First-principles data

rev-vdW-DF2 predicts that the band of the symmetric N-H stretch of NH2 bonded to Si (2 modes per cell) at the reacting site after the step N-H* + HfCl4 → N-HfCl3* + HCl on silicon (100)-(2×1) surface with one NH$_2$ group and one hydrogen atom per dimer and the groups lined up on one side of the row (1.2 nm² cell) (remark: not checked against measurements; the product may have lower forms) has an I$_{IR}$ per cell (E ⊥ surface) of 4.9 km/mol.